Calculated properties

r2SCAN predicts that an indium dopant on a zinc site (In$_{\mathrm{Zn}}$) in tetragonal ordered Hg$_{0.5}$Zn$_{0.5}$Se$_{0.25}$Te$_{0.75}$ [P$\bar{4}$m2] (1 out of 8) has a substitution energy of 0.77 eV.
PBEsol gives a neutral Rh-on-Zn antisite (next to 4 Rh and 4 Zn) in Sr2Rh5Zn5 [Pmmm] (24-atom cell, from the pure elements) an energy of formation of 0.63 eV.